Calculated properties

CuTi<sub>3</sub> in P4/mmm, neutral Cu-on-Ti antisite (Cu<sub>Ti</sub>) (next to 4 Cu and 8 Ti), in the copper-rich limit, using a cell of 32 atoms / HSE06 hybrid DFT (remark: doubtful: it includes the strain energy of another functional's geometry) / E<sub>form</sub>: 0.50 eV
Al<sub>2</sub>As<sub>6</sub>In<sub>5</sub>P in I-4m2, neutral In-on-As antisite (In<sub>As</sub>) (site 1 of 3), 28-atom supercell / r2SCAN meta-GGA / mean radial displacement of the defect's first coordination shell (positive outward): 0.148 Å / maximum change in position of a host atom: 0.211 Å
K<sub>4</sub>NbO<sub>12</sub>Ta<sub>3</sub> in Im-3m, neutral Nb-on-Ta antisite (Nb<sub>Ta</sub>), 40-atom supercell / r2SCAN meta-GGA / mean radial displacement of the defect's first coordination shell (positive outward): 0.002 Å / maximum change in position of a host atom: 0.003 Å
NbV3O8 in C2/m / HSE06 hybrid DFT / net magnetic moment μ: 0.33 μ_B/atom
BaSi<sub>2</sub> in P4<sub>3</sub>32, N incorporated on the Si sublattice (N<sub>Si</sub>), x_N = 12.5% / r2SCAN meta-GGA / unit cell dimension a: 6.588 Å / average bond length at the dopant site (3 nearest neighbors): 1.994 Å / ΔV/V (per-atom volumes): -6.655 %
Ni<sub>2</sub>P<sub>2</sub>U in I4/mmm, neutral Ni vacancy (V<sub>Ni</sub>), 25-atom supercell / r2SCAN meta-GGA / near-Fermi-level density of states (DOS, window half-width ≈ 0.4 eV): 0.736 states/eV per atom / spin polarisation in the vicinity of the Fermi level: 42.88 % / net spin magnetic moment per cell: 12.53 μ_B / largest local magnetic moment (spin contribution): 2.171 μ_B
YMn2Ge2 in I4/mmm / PBEsol+DMFT / maximum long-time d-shell magnetic moment in the paramagnetic phase: 3.134 μ_B / maximum equal-time d-shell moment: 3.390 μ_B
AsP<sub>3</sub>, Te incorporated on the As sublattice (Te<sub>As</sub>) in a sheet, substituted fraction x = 1/12 / r2SCAN meta-GGA (remark: doubtful) / electron affinity: 4.33 eV
Cd4Zn2STe5 in P1, Mg substituting for Zn (site 1 of 2), 1 in 6 / HSE06 hybrid DFT / calculated largest eigenvalue gap in the neighborhood of the Fermi level: 1.567 eV / calculated energy of the lowest unoccupied state relative to the highest occupied state: 1.567 eV
CaI<sub>2</sub>, Se incorporated on the I sublattice (Se<sub>I</sub>) in a sheet, substituted fraction x = 1/24 / DFT (PBEsol) / net spin magnetic moment per cell: 1 μ_B / largest local magnetic moment (spin contribution): 0.582 μ_B
BiMo<sub>6</sub>Se<sub>8</sub> in R-3, W incorporated on the Mo sublattice (W<sub>Mo</sub>), substituted fraction x = 1/12 / MS-PBEl (remark: doubtful: the cells may differ in a second way, such as a distortion that only some of them made, so their differences needn't come from the stated change) / near-Fermi-level density of states (DOS, window half-width ≈ 0.4 eV): 0.377 states/eV per atom
Al<sub>4</sub>MoRu in Cmmm / DFT (PBEsol) (remark: without LO-TO splitting) / highest optical phonon frequency at Γ: 368 cm-1
Ni3CuAl4 in Im-3m, neutral Cu vacancy, 32-atom cell / r2SCAN meta-GGA / mean radial displacement of the defect's first coordination shell (positive outward): -0.073 Å / maximum change in position of a host atom: 0.073 Å
FeIr<sub>2</sub>Pt, (100)-cut slab, ca. 8 Å thick / r2SCAN meta-GGA / net magnetic moment μ: 0.99 μ_B/atom
In12Al11GeP20Sb4 in P3m1 / DFT-LDA / near-Fermi-level density of states (DOS, window half-width ≈ 0.4 eV): 0.098 states/eV per atom
CdPb<sub>2</sub>Se<sub>4</sub>Sn in P2/m, Cu incorporated on the Cd sublattice (Cu<sub>Cd</sub>), substituted fraction x = 1/4 / DFT (PBEsol) (remark: doubtful) / substitution energy E<sub>sub</sub>: 1.08 eV